First-principles data

formula	symmetry	functional	result
aluminum zirconium titanium oxide (Al4ZrTiO10)	Amm2	rigid-ion Morse (force field)	G_VRH 80.26 GPa; VRH Young's modulus 212.5 GPa; maximum phonon frequency at Γ (simulation cell) 1066 1/cm; Voigt-Reuss-Hill Poisson ratio ν_VRH 0.324; isotropic aggregate V_P 8.830 km s⁻¹; aggregate shear-wave velocity V_S 4.507 km s⁻¹
ordered Sn0.75Si0.25O2	C2/m	PBEsol	G_VRH 105.6 GPa; VRH Young's modulus 270.6 GPa
ordered Hf0.5Zr0.5I4	P2	PET-MAD-S 1.6+D3(BJ) (machine-learned potential)	G_VRH 8.07 GPa; VRH Young's modulus 19.74 GPa; maximum phonon frequency at Γ (simulation cell) 222.0 1/cm; formation energy referenced to the P2/c phases of HfI4 and ZrI4 -1.136 meV/atom
Cd2Y2Cs2TeSe5	Amm2	PET-OMat-S+D3(BJ) (machine-learned potential)	G_VRH 8.27 GPa; VRH Young's modulus 22.16 GPa; maximum phonon frequency at Γ (simulation cell) 210.9 1/cm; formation energy referenced to the Cmcm phases of CsYCdSe3 and CsYCdTe3 13.35 meV/atom; Voigt-Reuss-Hill Poisson ratio ν_VRH 0.340; isotropic aggregate V_P 2.585 km s⁻¹